Within r2SCAN, O interstitial in an amorphous Ga-Zn mixed oxide (Ga:Zn = 1:2 by moles of metal) (charge 0, as a peroxide ion, with O bonded to Zn at 1.92 Å, Zn at 2.08 Å, and O bonded to Ga at 1.88 Å, Zn at 2.03 Å) (remark: a learned potential made the glass) is found to have a bond distance R_O–O of 1.491 Å, a highest local vibrational mode frequency of the defect (harmonic, frozen host) of 868 cm-1 and an average Bader charge of those O atoms of -0.70 e.
Within r2SCAN, O at an interstitial site in amorphous In-Ga-Zn oxide (In:Ga:Zn = 3:1:2 at. ratio) (charge 0, as a peroxide ion, with O bonded to Ga at 1.95 Å, Zn at 2.38 Å, and O bonded to Zn at 1.98 Å, In at 2.40 Å, In at 2.50 Å) (remark: a learned potential made the glass) is found to have a bond distance R_O–O of 1.512 Å, a highest local vibrational mode frequency of the defect (harmonic, frozen host) of 834 cm-1 and an average Bader charge of those O atoms of -0.74 e.
Within r2SCAN, interstitial O in a-InGaZnO4 cooled at a rate of 270 K ps⁻¹ (charge 0, as a peroxide ion, with O bonded to Ga at 2.10 Å, In at 2.19 Å, Ga at 2.28 Å, and O bonded to In at 2.22 Å, In at 2.24 Å) (remark: a learned potential made the glass) is found to have a bond distance R_O–O of 1.515 Å, a highest local vibrational mode frequency of the defect (harmonic, frozen host) of 831 cm-1 and an average Bader charge of those O atoms of -0.73 e.
Within r2SCAN, a peroxide center from intrinsic hole trapping (q = +2) in amorphous indium-gallium-zinc oxide with a metal atom ratio of 5:1:6 (charge +2, as a peroxide ion, with O bonded to Zn at 2.05 Å, In at 2.15 Å, and O bonded to Zn at 1.99 Å, In at 2.12 Å) (remark: a learned potential made the glass; the holes would rather be in the valence band) is found to have a bond distance R_O–O of 1.475 Å, a highest local vibrational mode frequency of the defect (harmonic, frozen host) of 894 cm-1 and an average Bader charge of those O atoms of -0.70 e.
Within r2SCAN, an interstitial O2 molecule in a-InGaO with In:Ga = 1:1 (charge 0, as a triplet O2 molecule, with O bonded to In at 2.43 Å, and O bonded to In at 2.42 Å) (remark: a learned potential made the glass) is found to have a bond distance R_O–O of 1.213 Å, a highest local vibrational mode frequency of the defect (harmonic, frozen host) of 1490 cm-1 and an average Bader charge of those O atoms of -0.09 e.
an interstitial O2 molecule in 2:3:1 amorphous In-Ga-Zn oxide (ratio In:Ga:Zn) (charge -2, as a peroxide ion, with O bonded to Ga at 1.91 Å, and O bonded to Ga at 1.93 Å, In at 2.26 Å) was studied in r2SCAN (remark: a learned potential made the glass), where its bond distance R_O–O equals 1.468 Å, its highest local vibrational mode frequency of the defect (harmonic, frozen host) equals 904 cm-1 and its average Bader charge of those O atoms equals -0.71 e.
Within r2SCAN, an interstitial O2 molecule in a-InGaO with In:Ga = 3:1 (charge 0, as a triplet O2 molecule, with O bonded to In at 2.57 Å, and O bonded to In at 2.47 Å) (remark: a learned potential made the glass) is found to have a bond distance R_O–O of 1.219 Å, a highest local vibrational mode frequency of the defect (harmonic, frozen host) of 1453 cm-1 and an average Bader charge of those O atoms of -0.10 e.
Within r2SCAN, a peroxide center from intrinsic hole trapping (q = +2) in amorphous indium-gallium-zinc oxide with a metal atom ratio of 1:4:1 (charge +2, as a peroxide ion, with O bonded to In at 2.16 Å, Ga at 2.17 Å, and O bonded to Ga at 1.88 Å, Zn at 2.14 Å, Ga at 2.31 Å) (remark: a learned potential made the glass) is found to have a bond distance R_O–O of 1.495 Å, a highest local vibrational mode frequency of the defect (harmonic, frozen host) of 864 cm-1 and an average Bader charge of those O atoms of -0.71 e.
interstitial O in amorphous In-Zn oxide (In:Zn = 2:1) (charge 0, as a peroxide ion, with O bonded to Zn at 2.02 Å, In at 2.31 Å, and O bonded to In at 2.12 Å, Zn at 2.15 Å, Zn at 2.16 Å) was studied in r2SCAN (remark: a learned potential made the glass), where its bond distance R_O–O equals 1.509 Å, its highest local vibrational mode frequency of the defect (harmonic, frozen host) equals 838 cm-1 and its average Bader charge of those O atoms equals -0.72 e.
Within r2SCAN, O at an interstitial site in amorphous In-Ga-Zn oxide (In:Ga:Zn = 1:2:1 at. ratio) (charge 0, as a peroxide ion, with O bonded to Ga at 1.91 Å, Zn at 1.94 Å, and O bonded to Ga at 1.87 Å) (remark: a learned potential made the glass) is found to have a bond distance R_O–O of 1.467 Å, a highest local vibrational mode frequency of the defect (harmonic, frozen host) of 907 cm-1 and an average Bader charge of those O atoms of -0.70 e.
Within r2SCAN, an interstitial O2 molecule in 2:1:3 amorphous In-Ga-Zn oxide (ratio In:Ga:Zn) (charge -2, as a peroxide ion, with O bonded to Zn at 1.96 Å, In at 2.15 Å, In at 2.59 Å, and O bonded to Zn at 2.05 Å, In at 2.24 Å) (remark: a learned potential made the glass) is found to have a bond distance R_O–O of 1.479 Å, a highest local vibrational mode frequency of the defect (harmonic, frozen host) of 861 cm-1 and an average Bader charge of those O atoms of -0.71 e.
Within r2SCAN, O at an interstitial site in amorphous In-Ga-Zn oxide (In:Ga:Zn = 3:2:1 at. ratio) (charge 0, as a peroxide ion, with O bonded to In at 2.14 Å, In at 2.14 Å, and O bonded to Zn at 1.96 Å, In at 2.24 Å, Zn at 2.30 Å) (remark: a learned potential made the glass) is found to have a bond distance R_O–O of 1.462 Å, a highest local vibrational mode frequency of the defect (harmonic, frozen host) of 917 cm-1 and an average Bader charge of those O atoms of -0.69 e.
an interstitial O2 molecule in a-GaZnO with Ga:Zn = 2:1 (charge -2, as a peroxide ion, with O bonded to Ga at 2.10 Å, Ga at 2.18 Å, and O bonded to Zn at 1.96 Å, Zn at 1.98 Å) was studied in r2SCAN (remark: a learned potential made the glass), where its bond distance R_O–O equals 1.481 Å, its highest local vibrational mode frequency of the defect (harmonic, frozen host) equals 858 cm-1 and its average Bader charge of those O atoms equals -0.72 e.
Within r2SCAN, the O2 interstitial in amorphous In2O3 (charge -2, as a peroxide ion, with O bonded to In at 2.11 Å, In at 2.19 Å, and O bonded to In at 2.26 Å, In at 2.26 Å) (remark: a learned potential made the glass; in a larger cell the conduction band may take its electrons) is found to have a bond distance R_O–O of 1.470 Å, a highest local vibrational mode frequency of the defect (harmonic, frozen host) of 881 cm-1 and an average Bader charge of those O atoms of -0.70 e.
an interstitial O2 molecule in amorphous In-Zn oxide (In:Zn = 1:5) (charge 0, as a triplet O2 molecule, with O bonded to no metal, and O bonded to Zn at 2.27 Å) was studied in r2SCAN (remark: a learned potential made the glass), where its bond distance R_O–O equals 1.227 Å, its highest local vibrational mode frequency of the defect (harmonic, frozen host) equals 1402 cm-1 and its average Bader charge of those O atoms equals -0.12 e.
Within r2SCAN, O interstitial in an amorphous In-Ga mixed oxide (In:Ga = 2:1 by moles of metal) (charge 0, as a peroxide ion, with O bonded to Ga at 1.98 Å, In at 2.26 Å, and O bonded to In at 2.22 Å, In at 2.24 Å) (remark: a learned potential made the glass) is found to have a bond distance R_O–O of 1.480 Å, a highest local vibrational mode frequency of the defect (harmonic, frozen host) of 883 cm-1 and an average Bader charge of those O atoms of -0.73 e.
Within r2SCAN, an interstitial O2 molecule in 3:1:1 amorphous In-Ga-Zn oxide (ratio In:Ga:Zn) (charge 0, as a triplet O2 molecule, with O bonded to no metal, and O bonded to no metal) (remark: a learned potential made the glass) is found to have a bond distance R_O–O of 1.210 Å, a highest local vibrational mode frequency of the defect (harmonic, frozen host) of 1537 cm-1 and an average Bader charge of those O atoms of -0.07 e.
oxygen interstitial (O_i) in amorphous Ga2O3 (charge 0, as a peroxide ion, with O bonded to Ga at 1.92 Å, Ga at 2.08 Å, and O bonded to Ga at 1.89 Å, Ga at 2.10 Å) was studied in r2SCAN (remark: a learned potential made the glass), where its bond distance R_O–O equals 1.447 Å, its highest local vibrational mode frequency of the defect (harmonic, frozen host) equals 948 cm-1 and its average Bader charge of those O atoms equals -0.70 e.
interstitial O in amorphous Ga-Zn oxide (Ga:Zn = 1:1) (charge 0, as a peroxide ion, with O bonded to Zn at 1.99 Å, Ga at 2.01 Å, and O bonded to Ga at 1.89 Å) was studied in r2SCAN (remark: a learned potential made the glass), where its bond distance R_O–O equals 1.490 Å, its highest local vibrational mode frequency of the defect (harmonic, frozen host) equals 882 cm-1 and its average Bader charge of those O atoms equals -0.72 e.
an interstitial O2 molecule in 10:1:1 amorphous In-Ga-Zn oxide (ratio In:Ga:Zn) (charge 0, as a triplet O2 molecule, with O bonded to no metal, and O bonded to In at 2.43 Å) was studied in r2SCAN (remark: a learned potential made the glass), where its bond distance R_O–O equals 1.233 Å, its highest local vibrational mode frequency of the defect (harmonic, frozen host) equals 1374 cm-1 and its average Bader charge of those O atoms equals -0.14 e.
Within r2SCAN, an interstitial O2 molecule in amorphous In-Ga oxide (In:Ga = 1:2) (charge -2, as a peroxide ion, with O bonded to Ga at 1.93 Å, In at 2.24 Å, and O bonded to Ga at 2.02 Å, Ga at 2.03 Å) (remark: a learned potential made the glass) is found to have a bond distance R_O–O of 1.469 Å, a highest local vibrational mode frequency of the defect (harmonic, frozen host) of 909 cm-1 and an average Bader charge of those O atoms of -0.72 e.
O interstitial in an amorphous Ga-Zn mixed oxide (Ga:Zn = 1:5 by moles of metal) (charge 0, as a peroxide ion, with O bonded to Zn at 1.90 Å, Zn at 1.97 Å, and O bonded to Zn at 2.07 Å, Zn at 2.08 Å) was studied in r2SCAN (remark: a learned potential made the glass), where its bond distance R_O–O equals 1.491 Å, its highest local vibrational mode frequency of the defect (harmonic, frozen host) equals 827 cm-1 and its average Bader charge of those O atoms equals -0.70 e.
an interstitial O2 molecule in a-InZnO with In:Zn = 5:1 (charge -2, as a peroxide ion, with O bonded to In at 2.19 Å, In at 2.47 Å, and O bonded to In at 2.22 Å, In at 2.27 Å, In at 2.28 Å) was studied in r2SCAN (remark: a learned potential made the glass), where its bond distance R_O–O equals 1.489 Å, its highest local vibrational mode frequency of the defect (harmonic, frozen host) equals 828 cm-1 and its average Bader charge of those O atoms equals -0.71 e.
an interstitial O2 molecule in 2:1:2 amorphous In-Ga-Zn oxide (ratio In:Ga:Zn) (charge 0, as a triplet O2 molecule, with O bonded to no metal, and O bonded to no metal) was studied in r2SCAN (remark: a learned potential made the glass), where its bond distance R_O–O equals 1.208 Å, its highest local vibrational mode frequency of the defect (harmonic, frozen host) equals 1562 cm-1 and its average Bader charge of those O atoms equals -0.04 e.
Within r2SCAN, an interstitial O2 molecule in 4:2:3 amorphous In-Ga-Zn oxide (ratio In:Ga:Zn) (charge -1, as a superoxide ion, with O bonded to In at 2.40 Å, and O bonded to Ga at 2.03 Å, In at 2.60 Å) (remark: a learned potential made the glass) is found to have a bond distance R_O–O of 1.317 Å, a highest local vibrational mode frequency of the defect (harmonic, frozen host) of 1206 cm-1 and an average Bader charge of those O atoms of -0.40 e.
Within r2SCAN, a peroxide center from intrinsic hole trapping (q = +2) in amorphous indium-gallium-zinc oxide with a metal atom ratio of 4:1:1 (charge +2, as a peroxide ion, with O bonded to In at 2.18 Å, In at 2.25 Å, and O bonded to Zn at 2.04 Å, In at 2.38 Å, In at 2.57 Å) (remark: a learned potential made the glass) is found to have a bond distance R_O–O of 1.496 Å, a highest local vibrational mode frequency of the defect (harmonic, frozen host) of 849 cm-1 and an average Bader charge of those O atoms of -0.70 e.
an interstitial O2 molecule in 1:1:2 amorphous In-Ga-Zn oxide (ratio In:Ga:Zn) (charge -1, as a superoxide ion, with O bonded to Zn at 2.07 Å, and O bonded to Zn at 2.07 Å, Zn at 2.14 Å) was studied in r2SCAN (remark: a learned potential made the glass), where its bond distance R_O–O equals 1.333 Å, its highest local vibrational mode frequency of the defect (harmonic, frozen host) equals 1140 cm-1 and its average Bader charge of those O atoms equals -0.40 e.
Within r2SCAN, an interstitial O2 molecule in 1:1:4 amorphous In-Ga-Zn oxide (ratio In:Ga:Zn) (charge -1, as a superoxide ion, with O bonded to Zn at 2.14 Å, In at 2.32 Å, and O bonded to Zn at 2.18 Å, Zn at 2.19 Å) (remark: a learned potential made the glass) is found to have a bond distance R_O–O of 1.345 Å, a highest local vibrational mode frequency of the defect (harmonic, frozen host) of 1067 cm-1 and an average Bader charge of those O atoms of -0.45 e.